DFT results

Formula, Space group, Case, Theory, Remark, Result
HfTi3Pt6Ni6, Fmm2, -, PBEsol, -, ΔH_mix relative to Ti2Pt3Ni3 (Pmmm) and Hf2Pt3Ni3 (Pmmm) 6.157 meV atom⁻¹
tetragonal LaYAlGa, "I-4m2, tetragonal", -, PET-OMAD-S (machine-learned potential), -, volume per atom 24.0 Å³ per atom
NaCl-type strontium sulfide, -, "(110) slab, 10.6 Å film", MS2, -, ionization potential 4.13 eV
orthorhombic YRuSn2, "Cmcm, orthorhombic", "(001) slab, 3.7 Å film", MS0, -, workfunction 4.14 eV
CsNa2TaSe3S, Cm, -, r2SCAN, -, volume per atom 32.2 Å³ per atom
triclinic HFeO2, "P1, triclinic", "Co incorporated on the Fe sublattice (site 2 of 2), 1 in 16", HSE06, -, maximum site-projected spin moment 4.201 μB
MgY2Sc, -, "(110) film, about 7 Å thick, with Al for the outermost Mg", LDA, -, average DOS within approximately ±0.2 eV of the Fermi level 1.555 states/eV per atom
orthorhombic RuWO5, "Pmma, orthorhombic", "(100) slab, 7.7 Å film", HSE06, doubtful: it includes the strain energy of another functional's geometry, surface energy γ 0.90 J m⁻²
BaInVF6, P3m1, "neutral Ba interstitial, 27-atom cell", WC, -, total spin moment per cell 8 μB; maximum site-projected spin moment 2.416 μB
Lu2O2Se, P63/mmc, -, r2SCAN+SOC, -, calculated widest band gap in the vicinity of the Fermi level 2.311 eV; calculated E_LUMO − E_HOMO 2.311 eV
tetragonal Cu7GaSi2, "I4/mmm, tetragonal", "Al incorporated on the Ga sublattice, 1 in 5", r2SCAN, -, substitution energy E_sub -0.26 eV
orthorhombic lead dioxide (PbO2), "Pnma, orthorhombic", "Nb incorporated on the Pb sublattice, 25% Nb", PBEsol, -, average DOS within approximately ±0.4 eV of the Fermi level 0.185 states/eV per atom
monoclinic Ba2Hf3O8, "C2/m, monoclinic", "(110) slab, 17.1 Å film", AM05, doubtful: it includes the strain energy of another functional's geometry, surface energy γ 0.88 J m⁻²
tetragonal Cd6SSe2Te3, "P-4m2, tetragonal", "neutral S self-interstitial, 24-atom cell, from the pure elements", HSE06, -, formation energy 1.16 eV
tetragonal Sc2ZrAl5, "I4/mmm, tetragonal", "(100) slab, 10.2 Å film", HSE06, doubtful: it includes the strain energy of another functional's geometry, surface energy γ 1.39 J m⁻²
AgBrCl, P21/m, "sheet, 2 layers", rVV10, -, cleavage energy 0.33 J m⁻²
orthorhombic SrPdCuAsSb, "Cmme, orthorhombic", "P incorporated on the As sublattice, 1 in 6", BEEF-vdW, -, average DOS within approximately ±0.4 eV of the Fermi level 0.440 states/eV per atom
TaSi2, P3212, -, r2SCAN, -, a-axis lattice constant 4.783 Å; c-axis lattice parameter 6.556 Å
SrAuP, Pmmm, "neutral Sr vacancy (next to 4 Au and 8 P), 24-atom cell", r2SCAN, -, "avg. 1NN radial relaxation around the defect (+ outward, − inward) -0.004 Å; largest atomic shift in the host crystal 0.072 Å"
La3ScSn12, P4/mmm, "neutral Sn vacancy (site 3 of 5), 32-atom cell, from the pure elements", PET-OMAD-S (machine-learned potential), -, formation energy 0.54 eV
trigonal YAgSe2, "P-3m1, trigonal", "(11-20) slab, 4.0 Å film", r2SCAN, -, surface energy γ 0.45 J m⁻²
cubic Co2SiGe3, "Pn-3m, cubic", -, PBEsol, -, volume per atom 14.0 Å³ per atom
hexagonal RhAl6Ge2, "P-62m, hexagonal", -, PET-OMat-S (machine-learned potential), -, elastic stiffness coefficient c11 101.9 GPa; elastic stiffness coefficient c12 102.7 GPa; elastic stiffness coefficient c13 54.10 GPa; elastic stiffness coefficient c33 98.95 GPa; elastic stiffness coefficient c44 14.73 GPa
monoclinic KLaSiSe4, "P21, monoclinic", -, LDA, -, calculated widest band gap in the vicinity of the Fermi level 2.101 eV; calculated E_LUMO − E_HOMO 2.101 eV
Co2NiTe6, P-31m, -, r2SCAN+rVV10, -, volume per atom 22.6 Å³ per atom
tetragonal CaLaRh2, "P4/mmm, tetragonal", -, r2SCAN, -, average DOS within approximately ±0.4 eV of the Fermi level 0.409 states/eV per atom
trigonal Ni7Cu2, "P-31m, trigonal", "(11-20) slab, 6.4 Å film", PBEsol, -, magnetic moment per atom 0.47 μ_B/atom
monoclinic Li4MgCdCo2N4, "Pm, monoclinic", -, r2SCAN, not the ground state, calculated density 4.542 g cm⁻³; average distance from each atom to its closest neighbor 2.057 Å; a-axis lattice constant 6.094 Å; unit-cell parameter b 3.506 Å; c-axis lattice parameter 6.132 Å; β (conventional cell) 109.2 °
L12 TiPt3, Pm-3m, "Ag substituting for Ti, 1 in 8", MACE-MPA-0 (machine-learned potential), -, substitution energy E_sub 2.75 eV
hexagonal BaMo6Te6, "P-6, hexagonal", -, HSE06, "doubtful: the k-mesh, or the interpolation on it, may be too coarse", calculated E_LUMO − E_HOMO 0.061 eV
tetragonal Cd4ZnS4Te, "I-4m2, tetragonal", "(100) slab, 8.3 Å film", PBEsol, -, surface energy γ 0.36 J m⁻²
ZrMoS4, P-3m1, "Br substituting for S (site 4 of 4), 1 in 32", r2SCAN+rVV10, -, average DOS within approximately ±0.4 eV of the Fermi level 0.301 states/eV per atom